SrAl, film, in (11-20) orientation,, about 9 Å thick, with In for the outermost Al
functional: GGA-PBEsol
mean NN distance: 2.995 Å
height difference Δz between the highest and lowest atoms: 7.254 Å
nearest-neighbour distance from a substitution site to the rest of the slab: 2.787 Å